First-principles data

DFT (PBEsol) gives Hf4SiC2As [#187] (on the lattice of Ti4SiC2As) a phonon-induced electrical resistivity parallel to the basal plane at 300 K of 17.68 μΩ cm, a c-axis electron-phonon resistivity at 300 K of 24.14 μΩ cm, a λ of 0.295 and an electronic MFP λe (T = 300 K) of 10.92 nm.